EuMnOTe2 (C2/m) / DFT-r2SCAN / magnetisation 1.05 T / spin polarisation at Fermi level 93 %
ScZrZn17 (R3m) / DFT-r2SCAN / states at the Fermi level per eV per atom of its element (Sc 3d) 0.76 / states at the Fermi level per eV per atom of its element (Zr 4d) 0.75 / states at the Fermi level per eV per atom of its element (Zn 3d) 0.005
NbNi3 (Pmmn) / DFT-r2SCAN / bulk modulus 231 GPa
FeLaO4Sr (I4mm) / DFT-HSE06 / sizes of the largest moments within atomic spheres (Fe) 3.92 μB / sizes of the largest moments within atomic spheres (O) 0.10 μB [expt.: FeLaO4Sr (K2NiF4 type, I4/mmm): ordered moment = 4.96 μB (single crystal, for Fe)]
CeP2Rb3Se8 (P21/c) / r2SCAN+rVV10 / calculated least direct gap 0.87 eV
Cl6CrCsSc (C2) / r2SCAN+U+rVV10 / hole mass (at 13° from a) 41 m_e / hole mass (along b) 46 m_e
BaPdZn2 (R-3m) / DFT-r2SCAN / permittivity at 633 nm (ε1) -8.2 / permittivity at 633 nm (ε2) 10
CsDyTe4 (P4/nbm) / r2SCAN+rVV10 (remark: 4f levels left out) / energy above hull 0.0 meV/atom / density 6.09 g/cm³ / formation energy with spin-orbit coupling -1.119 eV/atom
FrNH2 (P21/m) / DFT-r2SCAN / field gradient Vzz (Fr) -6.41 ×10²¹ V/m² / field gradient's asymmetry (Fr) 0.32 / field gradient Vzz (N) -7.50 ×10²¹ V/m² / field gradient's asymmetry (N) 0.78 / quadrupole coupling size (N) 3.71 MHz / highest NQR line (N) 3.50 MHz
Rh2ZnZr (Fm-3m) / DFT-r2SCAN / electrons per atom (filled shells, Zr 4d) 3.0 / band centre from the Fermi level (filled shells, Zr 4d) -3.27 eV / electrons per atom (filled shells, Rh 4d) 8.5 / band centre from the Fermi level (filled shells, Rh 4d) -3.00 eV / electrons per atom (filled shells, Zn 3d) 10 / band centre from the Fermi level (filled shells, Zn 3d) -7.29 eV
Na6SrCl8 (Fm-3m) / r2SCAN+rVV10 / nearest neighbours (Na–Cl) 2.82 Å / nearest neighbours (Sr–Cl) 2.83 Å
Ag3BiCd2O6 (C2/m) / HSE06+SOC / mean electron effective mass 0.34 electron masses
GdNa9S12Si4 (C2) / DFT-r2SCAN / electron density of states mass 25 m_e / effective density of conduction states at 300 K 3.1e+21 per cm³ / distance to the next conduction band of its spin 0.01 eV / distance to the conduction bottom of the other spin 0.47 eV / hole mass 4.2 m_e / hole density of states mass 5.2 m_e
Ho2SiO5 (P21/c) / DFT-r2SCAN / mean Bader basin volume (Ho) 12.8 Å³ / mean Bader basin volume (Si) 2.8 Å³ / mean Bader basin volume (O) 13.9 Å³
CaO4Se (Cmcm) / r2SCAN+SOC / valence spin splitting 0.00 meV / valence spin splitting coefficient α 0.00 eV Å / conduction spin splitting 0.00 meV / conduction spin splitting coefficient α 0.00 eV Å
YBi (P63/mmc) / r2SCAN+rVV10 / unscreened plasma energy of free electrons 1.83 eV / least unscreened plasma energy over polarisations 1.55 eV / lowest plasmon 12.75 eV / sunlight absorbed by an opaque piece 60 % / daylight through a 10 nm film 33 % / width of hyperbolic range 0.00 eV